Relaxed structures from a DFT study of interstitial H near the interface of HfSiO4 on Si(001)

They can include metastable forms and reference structures, such as a clean host or a free molecule. Learned potentials proposed many of the starting structures, and made any amorphous part.

A periodic cell (H5Hf19O88Si123, charge -1), relaxed in r2SCAN:
235
Lattice="10.8885 0 0 0 10.8885 0 -1.2979 0.0441 32.6726" pbc="T T T"
O 3.567 6.842 0.009
O 9.117 1.324 0.096
Si 0.604 5.056 0.435
Si 4.787 5.793 0.417
O 9.951 4.534 0.487
Si 5.552 10.209 0.478
Si 7.967 2.37 0.634
Si 7.367 8.663 0.641
Si 10.275 0.326 0.688
Si 2.015 3.175 0.733
Si 2.5 7.892 0.73
Si 6.347 1.192 1.781
Si 9.14 3.96 1.838
Si 6.358 6.905 1.784
Si 3.802 4.151 1.861
H 9.002 6.574 1.913
Si 3.757 9.518 1.858
Si 9.14 9.549 1.906
Si 0.97 1.482 1.981
Si 1.046 6.699 2.066
Si 8.066 5.724 2.883
Si 2.406 0.055 3.182
Si 5.165 2.733 3.162
Si 10.523 8.167 3.239
Si 7.801 0.027 3.279
Si 5.048 8.153 3.29
Si 10.522 2.795 3.355
Si 2.49 5.439 3.381
Si 6.595 4.184 4.441
Si 1.042 9.553 4.544
Si 3.768 1.413 4.551
Si 9.184 6.841 4.635
Si 6.452 9.527 4.622
Si 9.152 1.402 4.651
Si 1.047 4.107 4.686
Si 3.782 6.82 4.727
Si 5.1 0.038 5.947
Si 10.564 0.015 5.935
Si 7.796 2.796 5.941
Si 5.193 5.405 5.937
Si 2.41 2.717 5.985
Si 10.548 5.484 5.99
Si 2.378 8.216 5.979
Si 7.819 8.172 5.992
Si 1.033 1.357 7.336
Si 6.48 1.397 7.301
Si 3.786 4.103 7.306
Si 9.193 4.1 7.335
Si 1.024 6.843 7.331
Si 9.207 9.548 7.308
Si 3.753 9.565 7.339
Si 6.481 6.789 7.353
Si 2.395 0.017 8.717
Si 7.84 0.021 8.652
Si -0.326 2.736 8.69
Si 5.133 2.747 8.671
Si 2.411 5.469 8.651
Si 7.857 5.455 8.723
Si -0.331 8.196 8.683
Si 5.115 8.178 8.693
Si 3.79 1.398 10.037
Si 9.18 1.367 10.037
Si 1.068 4.112 10.025
Si 6.507 9.544 10.041
Si 6.478 4.087 10.07
Si 3.74 6.815 10.053
Si 9.218 6.841 10.059
Si 1.03 9.523 10.065
Si 5.152 0.033 11.39
Si 7.819 2.699 11.428
Si 2.46 2.779 11.389
Si -0.286 5.481 11.382
Si 5.113 5.468 11.414
Si 2.389 8.163 11.439
Si 7.854 8.185 11.43
Si -0.35 10.89 11.385
Si 1.074 1.374 12.638
Si 9.217 4.109 12.676
Si 3.802 9.552 12.728
Si 3.802 4.116 12.834
Si 1.04 6.799 12.833
Si 6.469 6.821 12.776
Si 9.204 9.551 12.809
Si 6.46 1.35 12.854
Si -0.256 2.75 13.94
Si 2.414 0.036 14.014
Si 7.828 5.393 14.06
Si 5.145 8.24 14.148
Si 2.443 5.469 14.212
Si -0.347 8.169 14.177
Si 7.825 10.86 14.22
Si 5.128 2.742 14.251
Si 9.295 1.442 15.309
Si 1.035 4.027 15.43
Si 9.068 6.814 15.448
Si 1.128 9.559 15.417
Si 3.647 1.37 15.516
Si 6.581 4.065 15.596
Si 3.837 6.864 15.557
Si 6.503 9.484 15.694
Si -0.149 0.19 16.623
Si -0.516 5.293 16.596
Si 5.603 5.871 16.729
Si 8.341 2.96 16.814
Si 2.721 8.519 16.829
Si 4.882 10.78 16.83
Si 1.998 2.435 16.898
Si 7.306 7.535 16.904
O 9.343 4.198 17.27
O 0.88 1.27 17.394
O 3.833 9.632 17.542
H 9.96 10.336 17.644
O 0.311 6.168 17.688
O 5.354 0.802 18.119
O 8.201 2.037 18.126
H 5.226 5.522 18.12
O 2.066 8.194 18.297
O 2.374 2.966 18.383
O 7.622 7.524 18.519
Hf 0.584 7.147 19.325
O 3.156 0.625 19.637
Si 4.788 0.98 19.617
O 9.919 8.547 19.786
O -0.304 0.434 19.857
Hf 3.197 9.395 19.893
Hf 8.846 1.707 19.973
Hf 1.522 2.078 19.992
O 9.813 5.865 20.024
O 4.159 7.711 20.084
O 5.098 2.427 20.239
O -0.113 3.242 20.16
O 7.521 0.367 20.314
O 4.34 5.025 20.258
O 1.951 6.23 20.333
Hf 8.246 7.271 20.376
O 1.277 9.197 20.362
O 8.326 3.62 20.477
Si -0.223 9.825 20.526
O 5.212 10.517 20.481
Si 9.718 4.37 20.739
Si 3.524 6.351 20.738
Si 4.251 3.6 21.019
O 2.71 3.149 21.104
O 7.614 8.97 21.286
Si 6.632 10.341 21.453
O 7.056 6.21 21.669
O 1.403 0.928 21.903
O 9.347 1.641 22.125
O 3.184 9.735 22.061
O -0.617 9.886 22.088
O 9.974 4.712 22.312
O 3.638 6.558 22.317
O 9.309 7.341 22.363
O 4.923 3.861 22.504
O 5.751 9.224 22.616
Si 2.688 0.273 22.725
O 6.931 0.543 22.667
O 3.868 1.321 22.921
Si 8.037 1.639 23.143
Si 9.678 6.017 23.238
Hf 7.363 7.985 23.211
Hf -0.161 0.371 23.337
Hf 6.564 5.02 23.345
Hf 4.146 8.174 23.337
O 7.335 3.074 23.39
O 5.752 6.945 23.914
O 2.108 7.965 24.039
O 8.266 5.875 24.068
O 1.876 10.876 24.114
Hf 4.639 2.636 24.2
O 0.064 6.165 24.195
O 8.925 0.968 24.372
O 7.867 9.116 24.676
Si 1.37 6.787 24.9
O 5.72 1.247 25.034
O -0.208 9.993 24.966
O 5.657 4.356 25.169
O 2.468 5.63 25.214
O 4.006 9.206 25.169
O 3.065 3.078 25.301
Hf 1.778 9.405 25.742
Hf 8.894 10.286 25.825
Si 2.577 4.342 26.197
O 0.99 7.65 26.217
Si 5.945 1.058 26.603
Si 4.554 9.252 26.701
O 1.116 4.198 26.908
O 7.471 0.615 26.951
O -1.027 1.141 26.976
O 5.706 8.171 27.056
O 5.052 10.723 27.118
Hf 5.768 4.397 27.225
O 1.254 10.635 27.206
O 5.686 2.465 27.309
O 3.643 4.559 27.425
O 9.044 9.125 27.414
O 3.182 9.052 27.52
O 7.689 4.706 27.706
Si 0.247 0.752 27.843
O 1.147 1.991 28.448
O 5.233 6.131 28.608
Si 5.856 7.632 28.607
Hf 8.447 1.058 28.708
Hf 0.653 4.092 28.766
O 9.624 3.203 28.879
Si 8.54 8.842 28.919
Si 8.71 4.601 28.964
O -0.859 5.615 29.013
O 7.438 7.638 28.984
O 3.513 0.818 29.125
O -0.545 0.243 29.197
O 5.331 3.803 29.524
O 1.745 5.747 29.471
O 7.889 10.218 29.47
O 4.969 8.551 29.577
Si 2.3 1.685 29.66
Hf 3.737 5.022 29.687
Hf 3.404 9.747 29.687
O 7.237 2.062 29.808
O -1.036 8.454 29.843
O 2.448 3.309 29.903
O 1.661 8.776 29.949
O 7.777 4.559 30.297
Hf 0.353 7.012 30.341
Si 6.615 3.402 30.444
O 1.541 0.726 30.727
Hf 0.204 10.095 30.81
O 3.967 5.401 31.571
O -0.314 5.716 31.638
O 3.818 10.226 31.574
H 6.488 8.336 31.933
H 1.093 2.764 32.041
O 6.124 3.192 31.959
O -1.095 10.768 32.049
O 0.352 8.384 32.051

A periodic cell (H5Hf19O88Si123, charge -1), relaxed in r2SCAN:
235
Lattice="10.8885 0 0 0 10.8885 0 -1.2979 0.0441 32.6726" pbc="T T T"
O 3.526 6.774 0.079
O 9.261 1.475 0.162
Si 0.373 5.077 0.284
Si 4.785 5.767 0.451
Si 5.61 10.248 0.485
Si 10.333 0.365 0.708
Si 8.162 2.594 0.682
Si 2.33 2.8 0.736
Si 7.409 8.648 0.657
Si 2.437 7.84 0.764
Si 6.493 1.274 1.756
Si 9.432 4.254 1.811
Si 6.414 6.863 1.812
Si 3.79 9.491 1.841
Si 3.825 4.132 1.911
Si 9.166 9.592 1.901
Si 1.039 1.398 2.066
Si 0.931 6.564 2.07
H 10.571 5.514 2.698
Si 7.843 5.472 3.103
Si 5.179 2.675 3.155
Si 10.544 8.202 3.214
Si 2.464 10.867 3.238
Si 7.826 0.041 3.284
Si 10.574 2.804 3.324
Si 5.091 8.152 3.283
Si 2.489 5.416 3.369
Si 6.523 4.089 4.513
Si 9.169 6.825 4.544
Si 3.794 1.377 4.582
Si 9.21 1.402 4.625
Si 1.055 9.533 4.577
Si 6.477 9.531 4.62
Si 1.072 4.092 4.686
Si 3.793 6.815 4.692
Si 10.595 0.021 5.944
Si 10.555 5.49 5.937
Si 5.129 0.019 5.967
Si 2.428 2.704 5.99
Si 7.857 2.768 5.956
Si 5.182 5.424 5.957
Si 2.397 8.191 5.983
Si 7.848 8.162 5.961
Si 1.056 1.355 7.349
Si 6.502 1.39 7.307
Si 3.798 4.088 7.316
Si 9.225 4.118 7.328
Si 1.028 6.827 7.318
Si 6.508 6.798 7.347
Si 9.229 9.54 7.293
Si 3.767 9.553 7.343
Si 7.865 0.012 8.647
Si 2.416 5.462 8.647
Si -0.305 2.743 8.689
Si 5.155 2.743 8.677
Si 7.874 5.455 8.719
Si -0.312 8.191 8.675
Si 5.132 8.174 8.694
Si 2.414 10.898 8.723
Si 3.808 1.393 10.04
Si 9.198 1.368 10.03
Si 1.084 4.11 10.032
Si 3.751 6.811 10.047
Si 6.523 9.544 10.039
Si 6.496 4.088 10.071
Si 9.235 6.842 10.055
Si 1.045 9.518 10.064
Si 5.168 0.03 11.393
Si 7.834 2.696 11.427
Si 2.477 2.775 11.391
Si -0.272 5.482 11.383
Si 5.124 5.466 11.411
Si 2.403 8.16 11.439
Si 7.87 8.185 11.428
Si -0.334 10.89 11.382
Si 1.087 1.373 12.638
Si 9.231 4.109 12.675
Si 3.815 9.551 12.728
Si 3.815 4.116 12.834
Si 1.052 6.799 12.835
Si 6.479 6.824 12.773
Si 9.216 9.553 12.808
Si 6.473 1.35 12.855
Si -0.243 2.75 13.94
Si 2.425 0.036 14.014
Si 7.838 5.396 14.055
Si 2.454 5.47 14.214
Si -0.336 8.171 14.176
Si 5.154 8.24 14.15
Si 7.836 10.86 14.22
Si 5.139 2.741 14.25
Si 9.306 1.443 15.307
Si 1.043 4.03 15.43
Si 9.075 6.817 15.445
Si 1.138 9.561 15.416
Si 3.654 1.374 15.516
Si 6.59 4.069 15.59
Si 3.844 6.866 15.561
Si 6.509 9.489 15.696
Si -0.141 0.192 16.622
Si -0.51 5.297 16.595
Si 5.612 5.872 16.728
Si 8.348 2.963 16.808
Si 2.726 8.522 16.833
Si 4.886 10.784 16.834
Si 2.002 2.44 16.9
Si 7.311 7.539 16.903
O 9.35 4.199 17.266
O 0.888 1.271 17.393
O 3.838 9.636 17.543
H 9.97 10.335 17.642
O 0.312 6.174 17.689
O 5.349 0.812 18.121
O 8.197 2.039 18.117
H 5.238 5.519 18.12
O 2.063 8.203 18.299
O 2.371 2.976 18.384
O 7.62 7.532 18.518
Hf 0.574 7.16 19.326
O 3.144 0.636 19.633
Si 4.777 0.993 19.618
O 9.908 8.559 19.787
O -0.317 0.446 19.853
Hf 3.188 9.409 19.9
Hf 8.834 1.717 19.969
Hf 1.51 2.089 19.992
O 9.803 5.879 20.023
O 4.148 7.725 20.096
O 5.085 2.441 20.239
O -0.121 3.257 20.16
O 7.506 0.38 20.312
O 4.325 5.039 20.262
O 1.938 6.246 20.339
Hf 8.233 7.284 20.381
O 1.265 9.211 20.359
O 8.316 3.632 20.463
Si -0.235 9.838 20.525
O 5.198 10.531 20.484
Si 9.706 4.383 20.736
Si 3.51 6.364 20.747
Si 4.237 3.612 21.02
O 2.696 3.162 21.105
O 7.598 8.985 21.287
Si 6.618 10.358 21.456
O 7.039 6.221 21.669
O 1.387 0.941 21.902
O 9.333 1.656 22.115
O 3.167 9.752 22.064
O -0.63 9.899 22.086
O 9.953 4.725 22.31
O 3.622 6.566 22.327
O 9.293 7.355 22.362
O 4.904 3.874 22.508
O 5.736 9.242 22.619
Si 2.668 0.288 22.729
O 6.915 0.568 22.664
O 3.843 1.341 22.923
Si 8.023 1.665 23.135
Si 9.659 6.03 23.237
Hf 7.347 8.003 23.214
Hf -0.179 0.387 23.336
Hf 6.546 5.036 23.348
Hf 4.13 8.189 23.34
O 7.337 3.106 23.38
O 5.736 6.964 23.916
O 2.088 7.982 24.04
O 8.247 5.896 24.069
O 1.857 10.893 24.118
Hf 4.589 2.666 24.208
O 0.045 6.179 24.194
O 8.911 0.998 24.365
O 7.844 9.15 24.666
Si 1.348 6.806 24.899
O 5.689 1.288 25.028
O -0.232 10.015 24.967
O 5.622 4.374 25.171
O 2.444 5.648 25.22
O 3.988 9.215 25.168
O 3.019 3.096 25.318
Hf 1.758 9.421 25.752
Hf 8.869 10.322 25.82
Si 2.535 4.365 26.21
O 0.967 7.666 26.217
Si 5.919 1.088 26.595
Si 4.535 9.263 26.7
O 7.456 0.68 26.934
O 1.075 4.232 26.92
O -1.046 1.16 26.968
O 5.662 8.159 27.063
O 5.067 10.723 27.099
Hf 5.716 4.415 27.23
O 1.199 10.613 27.234
O 5.626 2.484 27.312
O 3.596 4.583 27.444
O 8.979 9.152 27.403
O 3.157 9.093 27.514
O 7.64 4.711 27.7
Si 0.213 0.762 27.85
O 1.141 2.001 28.416
O 5.191 6.139 28.637
Si 5.807 7.644 28.623
Hf 8.416 1.1 28.704
Hf 0.614 4.089 28.776
O 9.582 3.208 28.87
Si 8.678 4.614 28.942
Si 8.48 8.883 28.91
O -0.889 5.619 28.95
O 7.39 7.669 28.999
O 3.547 0.844 29.08
O -0.589 0.293 29.211
O 5.292 3.816 29.549
O 7.837 10.26 29.46
Si 2.314 1.686 29.605
O 1.67 5.72 29.562
O 4.914 8.568 29.58
Hf 3.694 5.028 29.718
Hf 3.364 9.786 29.708
O 7.203 2.089 29.814
O -1.075 8.511 29.812
O 2.421 3.299 29.914
O 1.634 8.774 29.932
O 7.763 4.585 30.291
Hf 0.252 7.036 30.327
Si 6.593 3.432 30.45
O 1.581 0.649 30.621
Hf 0.185 10.085 30.787
O 3.956 5.394 31.597
O -0.792 5.973 31.566
O 3.858 10.255 31.586
O 6.174 3.264 31.986
H 6.533 8.291 31.957
O 0.369 8.384 32.042
O -1.065 10.794 32.059
H 1.849 2.045 32.467
O 0.019 3.817 32.525

A periodic cell (H5Hf19O88Si123, charge -1), relaxed in r2SCAN:
235
Lattice="10.8885 0 0 0 10.8885 0 -1.2979 0.0441 32.6726" pbc="T T T"
O 3.821 7.034 0.078
O 9.185 1.377 0.164
Si 1.606 5.016 0.173
Si 4.827 5.772 0.416
Si 5.545 10.193 0.5
Si 8.029 2.44 0.649
Si 10.274 0.288 0.728
Si 2.533 7.885 0.68
Si 7.348 8.593 0.678
Si 2.265 2.524 0.786
H 9.902 4.826 1.011
Si 3.64 4.162 1.722
Si 6.382 1.207 1.764
Si 0.965 6.585 1.841
Si 6.417 6.797 1.849
Si 3.734 9.498 1.886
Si 9.11 9.521 1.908
Si 9.122 4.004 1.983
Si 0.925 1.29 2.164
Si 5.071 2.697 3.095
Si 7.767 5.43 3.229
Si 10.515 8.104 3.162
Si 7.781 0.007 3.276
Si 2.387 5.426 3.288
Si 5.047 8.101 3.284
Si 2.396 10.812 3.319
Si 10.524 2.766 3.405
Si 3.759 1.367 4.579
Si 6.427 4.01 4.555
Si 9.155 6.79 4.578
Si 0.987 9.435 4.596
Si 6.43 9.497 4.616
Si 9.143 1.353 4.664
Si 1.05 4.098 4.695
Si 3.721 6.758 4.669
Si 2.393 2.683 5.991
Si 7.796 2.724 5.989
Si 5.108 5.384 5.963
Si 10.522 5.453 5.976
Si 2.355 8.131 5.997
Si 7.81 8.138 5.964
Si 5.08 10.881 5.965
Si 10.549 10.851 5.953
Si 1.015 1.323 7.339
Si 6.45 1.343 7.33
Si 3.746 4.054 7.338
Si 9.179 4.076 7.344
Si 0.995 6.786 7.35
Si 6.46 6.763 7.336
Si 3.724 9.516 7.339
Si 9.184 9.503 7.313
Si -0.336 2.71 8.695
Si 5.113 2.71 8.691
Si 2.379 5.425 8.677
Si 7.83 5.427 8.72
Si 5.094 8.143 8.693
Si 10.54 8.161 8.69
Si 2.377 10.871 8.718
Si 7.825 10.865 8.666
Si 9.166 1.339 10.036
Si 3.767 1.361 10.048
Si 6.483 9.508 10.049
Si 1.046 4.074 10.053
Si 6.46 4.06 10.076
Si 3.723 6.783 10.058
Si 9.195 6.811 10.061
Si 1.013 9.496 10.067
Si 2.446 2.746 11.405
Si 7.806 2.674 11.429
Si 5.097 5.442 11.42
Si -0.306 5.457 11.393
Si 2.375 8.139 11.441
Si 7.839 8.158 11.436
Si -0.362 10.867 11.387
Si 5.136 10.893 11.399
Si 1.058 1.347 12.649
Si 9.2 4.083 12.683
Si 3.786 9.526 12.734
Si 3.79 4.093 12.839
Si 1.025 6.779 12.836
Si 6.454 6.798 12.781
Si 9.19 9.531 12.811
Si 6.447 1.328 12.856
Si -0.268 2.731 13.947
Si 2.402 10.903 14.02
Si 7.817 5.375 14.064
Si 2.434 5.454 14.214
Si -0.357 8.154 14.178
Si 5.133 8.22 14.152
Si 7.815 10.843 14.221
Si 5.121 2.725 14.253
Si 9.282 1.427 15.315
Si 1.024 4.016 15.43
Si 9.059 6.8 15.447
Si 1.116 9.543 15.423
Si 3.638 1.357 15.512
Si 6.569 4.053 15.6
Si 3.827 6.849 15.564
Si 6.493 9.47 15.692
Si -0.157 0.179 16.627
Si -0.52 5.288 16.6
Si 5.597 5.861 16.734
Si 8.334 2.955 16.814
Si 2.717 8.513 16.83
Si 4.879 10.774 16.826
Si 1.992 2.426 16.892
Si 7.299 7.527 16.903
O 9.338 4.192 17.27
O 0.877 1.261 17.386
O 3.829 9.629 17.54
O 0.309 6.166 17.689
H 9.957 10.33 17.655
O 5.358 0.8 18.109
O 8.193 2.039 18.129
H 5.223 5.511 18.126
O 2.065 8.195 18.3
O 2.371 2.966 18.372
O 7.624 7.529 18.516
Hf 0.586 7.154 19.325
O 3.165 0.638 19.631
Si 4.798 0.993 19.609
O 9.928 8.564 19.782
O -0.294 0.451 19.854
Hf 3.202 9.411 19.891
Hf 8.857 1.724 19.971
Hf 1.531 2.094 19.994
O 9.819 5.881 20.026
O 4.164 7.729 20.082
O 5.108 2.448 20.215
O -0.1 3.263 20.163
O 4.346 5.049 20.248
O 7.534 0.385 20.314
O 1.955 6.245 20.338
Hf 8.254 7.292 20.373
O 1.285 9.212 20.361
O 8.338 3.636 20.478
Si -0.214 9.841 20.524
O 5.224 10.539 20.481
Si 9.729 4.387 20.745
Si 3.529 6.371 20.74
Si 4.266 3.62 21.001
O 2.726 3.168 21.095
O 7.625 8.992 21.284
Si 6.643 10.365 21.454
O 7.068 6.232 21.663
O 1.419 0.947 21.896
O 9.365 1.662 22.115
O 3.194 9.753 22.057
O -0.604 9.907 22.087
O 9.991 4.736 22.316
O 3.647 6.579 22.318
O 9.324 7.364 22.359
O 4.944 3.882 22.483
O 5.766 9.251 22.616
Si 2.703 0.292 22.719
O 6.945 0.573 22.665
O 3.885 1.339 22.901
Si 8.055 1.669 23.134
Si 9.697 6.045 23.24
Hf 7.38 8.01 23.21
Hf -0.145 0.397 23.33
Hf 6.585 5.042 23.336
Hf 4.162 8.198 23.336
O 7.369 3.11 23.374
O 5.768 6.972 23.91
O 8.281 5.906 24.066
O 2.128 8.001 24.054
O 1.893 10.911 24.111
Hf 4.632 2.673 24.176
O 0.083 6.202 24.199
O 8.944 1.002 24.363
O 7.888 9.15 24.664
Si 1.386 6.825 24.912
O 5.733 1.313 25.022
O -0.189 10.028 24.963
O 5.664 4.384 25.149
O 4.032 9.266 25.145
O 2.491 5.673 25.224
O 3.058 3.11 25.271
Hf 1.796 9.45 25.749
Hf 8.911 10.324 25.814
Si 2.589 4.368 26.187
O 1.003 7.691 26.227
Si 5.974 1.116 26.585
Si 4.575 9.323 26.676
O 7.494 0.652 26.921
O 1.128 4.227 26.89
O -1.012 1.199 26.961
O 5.725 8.243 27.036
O 5.065 10.794 27.101
Hf 5.788 4.45 27.203
O 1.245 10.673 27.218
O 5.764 2.518 27.315
O 3.674 4.547 27.406
O 9.044 9.168 27.405
O 3.198 9.133 27.487
O 7.698 4.801 27.681
Si 0.254 0.815 27.841
O 1.174 2.057 28.415
O 5.228 6.2 28.574
Si 5.85 7.703 28.589
Hf 8.455 1.14 28.68
O 9.643 3.302 28.831
Hf 0.672 4.169 28.755
Si 8.739 4.701 28.919
O -0.836 5.725 28.906
Si 8.523 8.921 28.908
O 7.427 7.713 28.99
O 3.59 0.937 29.116
O -0.555 0.341 29.203
O 1.844 5.854 29.259
O 7.876 10.304 29.442
O 5.386 3.879 29.521
O 4.961 8.634 29.546
Si 2.33 1.758 29.617
Hf 3.76 5.072 29.656
Hf 3.419 9.861 29.674
O 7.294 2.148 29.826
O -1.047 8.553 29.828
O 1.67 8.87 29.816
O 2.43 3.377 29.923
Hf 0.45 7.139 30.098
O 7.835 4.658 30.28
Si 6.675 3.494 30.441
O 1.592 0.708 30.614
Hf 0.202 10.136 30.792
O 0.099 5.718 31.365
O 3.969 5.42 31.545
O 3.821 10.235 31.59
O 0.481 8.388 31.94
O 6.221 3.284 31.971
H 6.458 8.242 31.972
O -1.052 10.77 32.097
O -0.1 3.473 32.528
H 1.834 1.69 32.637

A periodic cell (H5Hf19O88Si123, charge +1), relaxed in HSE06:
235
Lattice="10.8885 0 0 0 10.8885 0 -1.2979 0.0441 32.6726" pbc="T T T"
O 3.581 6.791 0.111
O 9.23 1.414 0.189
O 1.106 3.886 0.188
Si 0.471 5.347 0.386
Si 4.814 5.744 0.43
Si 5.583 10.191 0.448
Si 8.033 2.422 0.635
Si 7.402 8.619 0.643
Si 10.328 0.317 0.711
Si 2.555 7.933 0.706
Si 2.248 2.844 0.796
H 9.785 4.859 0.804
Si 6.413 1.183 1.765
Si 6.412 6.851 1.812
Si 3.828 4.128 1.905
Si 3.824 9.503 1.887
Si 9.15 9.553 1.895
Si 9.093 3.986 2.023
Si 1.019 1.363 2.077
Si 1.106 6.77 2.099
Si 5.155 2.655 3.161
Si 7.782 5.507 3.204
Si 10.504 8.167 3.247
Si 7.819 0.009 3.285
Si 5.102 8.129 3.306
Si 2.447 10.85 3.264
Si 10.607 2.784 3.379
Si 2.492 5.406 3.389
Si 3.78 1.363 4.599
Si 9.178 1.387 4.64
Si 6.491 4.044 4.559
Si 9.168 6.807 4.614
Si 1.051 9.498 4.595
Si 6.475 9.517 4.639
Si 1.075 4.106 4.726
Si 3.792 6.811 4.716
Si 10.584 10.893 5.943
Si 2.427 2.693 6.007
Si 7.846 2.748 5.988
Si 5.166 5.41 5.981
Si 10.552 5.475 5.994
Si 2.394 8.175 6.008
Si 7.835 8.163 5.994
Si 5.122 10.895 5.978
Si 1.047 1.34 7.349
Si 6.488 1.37 7.326
Si 3.788 4.074 7.337
Si 1.029 6.822 7.348
Si 9.224 9.536 7.31
Si 9.212 4.097 7.356
Si 6.501 6.784 7.363
Si 3.762 9.543 7.356
Si -0.31 2.722 8.697
Si 5.149 2.731 8.689
Si 7.865 5.445 8.733
Si 2.413 5.45 8.663
Si -0.317 8.19 8.688
Si 5.126 8.164 8.701
Si 2.407 10.891 8.726
Si 7.858 10.89 8.66
Si 3.798 1.384 10.043
Si 9.191 1.357 10.036
Si 1.078 4.095 10.033
Si 6.517 9.532 10.042
Si 6.487 4.078 10.077
Si 3.747 6.803 10.052
Si 9.229 6.836 10.057
Si 1.041 9.515 10.069
Si 5.162 0.023 11.385
Si 7.828 2.688 11.424
Si 2.472 2.769 11.39
Si -0.276 5.474 11.373
Si 5.12 5.46 11.409
Si 2.4 8.155 11.434
Si 7.865 8.177 11.425
Si -0.339 10.884 11.381
Si 1.082 1.369 12.63
Si 9.225 4.104 12.66
Si 3.812 9.545 12.715
Si 6.466 1.343 12.843
Si 3.811 4.112 12.826
Si 1.049 6.791 12.82
Si 6.474 6.819 12.763
Si 9.21 9.548 12.798
Si -0.25 2.749 13.922
Si 2.427 0.034 13.994
Si 7.835 5.392 14.035
Si 5.153 8.237 14.132
Si 5.138 2.74 14.232
Si 2.453 5.469 14.197
Si -0.339 8.163 14.151
Si 7.826 10.853 14.202
Si 9.292 1.442 15.28
Si 1.038 4.032 15.404
Si 9.07 6.816 15.416
Si 1.135 9.553 15.379
Si 3.654 1.376 15.49
Si 3.845 6.868 15.536
Si 6.59 4.069 15.566
Si 6.503 9.484 15.674
Si -0.147 0.183 16.573
Si -0.511 5.303 16.567
Si 5.614 5.874 16.696
Si 8.346 2.966 16.784
Si 2.726 8.529 16.804
Si 4.884 10.788 16.81
Si 1.993 2.434 16.861
Si 7.312 7.539 16.874
O 9.348 4.203 17.218
O 0.89 1.258 17.314
O 3.831 9.645 17.502
H 9.976 10.331 17.603
O 0.301 6.184 17.657
O 5.347 0.81 18.095
O 8.2 2.058 18.097
H 5.232 5.512 18.082
O 2.345 2.967 18.343
O 2.065 8.212 18.262
O 7.635 7.54 18.481
Hf 0.584 7.17 19.292
O 3.155 0.656 19.615
Si 4.786 1.008 19.594
O -0.321 0.461 19.826
O 9.919 8.57 19.761
Hf 3.194 9.429 19.877
Hf 8.835 1.739 19.951
Hf 1.526 2.118 19.983
O 9.815 5.895 20.004
O -0.116 3.268 20.149
O 4.151 7.747 20.054
O 5.092 2.462 20.2
O 4.342 5.068 20.231
O 7.505 0.408 20.304
O 1.952 6.264 20.302
Hf 8.251 7.306 20.345
O 1.271 9.23 20.319
O 8.331 3.653 20.454
Si -0.226 9.854 20.492
O 5.202 10.551 20.466
Si 9.721 4.401 20.72
Si 3.519 6.39 20.71
Si 4.256 3.64 20.981
O 2.718 3.19 21.076
O 7.598 8.998 21.259
Si 6.623 10.373 21.431
O 7.064 6.246 21.651
O 1.394 0.965 21.88
O 3.171 9.77 22.044
O 9.33 1.669 22.106
O -0.612 9.919 22.053
O 9.973 4.747 22.291
O 3.627 6.609 22.287
O 9.302 7.374 22.341
O 4.923 3.897 22.469
O 5.743 9.252 22.599
Si 2.67 0.304 22.702
O 6.92 0.564 22.655
O 3.84 1.355 22.914
Si 8.018 1.67 23.119
Si 9.675 6.051 23.213
Hf 7.356 8.014 23.179
Hf -0.18 0.411 23.295
Hf 6.574 5.057 23.3
Hf 4.141 8.205 23.32
O 7.316 3.1 23.368
O 5.748 6.97 23.879
O 8.264 5.906 24.042
O 2.094 8.004 24.029
O 1.85 10.911 24.085
Hf 4.615 2.685 24.156
O 0.059 6.197 24.176
O 8.911 1.001 24.346
O 7.862 9.129 24.662
Si 1.355 6.827 24.882
O -0.225 10.043 24.947
O 5.691 1.322 25.026
O 5.654 4.397 25.154
O 2.465 5.686 25.217
O 3.968 9.232 25.173
O 3.065 3.136 25.294
Hf 1.732 9.451 25.7
Hf 8.865 10.325 25.781
Si 2.575 4.394 26.181
O 0.973 7.691 26.196
Si 5.927 1.115 26.581
Si 4.53 9.302 26.69
O 7.454 0.665 26.918
O 1.117 4.255 26.897
O -1.051 1.196 26.957
O 5.657 8.204 27.069
O 5.051 10.768 27.088
Hf 5.756 4.441 27.172
O 1.203 10.636 27.217
O 5.704 2.515 27.321
O 3.633 4.598 27.432
O 8.997 9.196 27.408
O 3.174 9.125 27.54
O 7.663 4.761 27.724
Si 0.216 0.789 27.814
O 1.148 2.021 28.395
O 5.209 6.159 28.625
Si 5.807 7.672 28.614
Hf 8.418 1.12 28.663
Hf 0.637 4.112 28.734
O 9.607 3.257 28.86
Si 8.478 8.923 28.897
Si 8.694 4.648 28.957
O -0.868 5.656 29.008
O 7.387 7.715 29
O 3.545 0.853 29.1
O -0.584 0.335 29.188
O 7.854 10.297 29.466
Si 2.31 1.707 29.585
O 5.312 3.832 29.583
O 1.685 5.745 29.556
O 4.908 8.569 29.595
Hf 3.356 9.78 29.638
Hf 3.728 5.037 29.675
O 7.251 2.111 29.835
O -1.081 8.54 29.818
O 2.42 3.321 29.884
O 1.594 8.793 29.877
O 7.791 4.604 30.319
Hf 0.28 7.088 30.255
Si 6.626 3.446 30.444
O 1.567 0.694 30.62
Hf 0.179 10.133 30.745
O 3.961 5.382 31.589
O -0.743 6.097 31.641
O 3.804 10.215 31.579
O 6.202 3.263 31.994
H 6.539 8.248 31.956
O 0.46 8.448 32.03
O -1.051 10.784 32.076
H 1.599 2.219 32.326
